First-principles data

Crystal, Space group, System, Functional, Remark, Result
Al3Zr, I4/mmm, Al3Zr-type structure, PBEsol on rescaled r2SCAN geometries, not checked against measurements, bulk Sharvin conductance per unit area in the [010] direction at 300 K 0.442 ×10¹⁵ S/m²
Pt2Al3, P-3m1, -, PBEsol on rescaled r2SCAN geometries, not checked against measurements, bulk Sharvin conductance per unit area in the [01-1-1] direction at 300 K 0.446 ×10¹⁵ S/m²